First-principles data

crystal, symmetry, case, theory, result
ordered Hf2.5Zr0.5N2, #47, -, r2SCAN, total magnetic moment per atom 0.00 μ_B/atom
NaZr5N7, #63, -, HSE06, calculated energy gap 0.79 eV
Sc2ZrRu2Zn2, #139, -, PBEsol, mean atomic volume 16.6 Å³ per atom
MoSi2-type Au2Al, I4/mmm, (110) surface, PBEsol, surface formation energy 0.89 J m-2